DFT results

We ran optB86b-vdW on r2SCAN geometries on vacancy-mediated Mn diffusion in cubic ruthenium aluminide (RuAl) in Pm-3m (on Al's site, paired with a vacancy of Al) (remark: not checked against measurements; the vacancy wasn't relaxed in its final electronic state) and found that its solute–vacancy binding energy (positive = attractive) is -0.05 eV.